formula, space group, system, method, remark, result, experimental value
N₂YZr, #166, -, r2SCAN+D3(BJ)+SOC, -, density of states within about 0.2 eV of the Fermi level 0.230 states/eV per atom; mean Fermi velocity 8.467 10⁵ m/s, -
LaPd₂, #227, -, r²SCAN, -, density of states within about 0.2 eV of the Fermi level 0.464 states/eV per atom, -
BaHgSb₂Sr, #36, -, PET-OMat-S (machine-learned potential), -, bulk modulus 26 GPa, -
As₂Ba₄BrH, #166, +3% biaxial strain in the (0001) plane, DSH, -, computed band gap 2.61 eV, -
Au₂GeS₂Se₂Sr, #5, -, GGA-PBEsol, -, mean distance from Au to its 4 nearest neighbours 2.702 Å, -
double perovskite AlH₆K₂Li, -, -, DFT-LDA, doubtful: it includes the strain energy of another functional's geometry, formation energy -0.43 eV per atom, -
N₃Ti₂Zr, #139, on the lattice of Ti2NbN3, DFT-LDA, -, density of states within about 0.2 eV of the Fermi level 0.348 states/eV per atom, -
SnSe2, P-4m2, -, HSE06+D3(BJ), -, computed band gap 1.37 eV, SnSe2 (P-3m1): band gap = 1.02 eV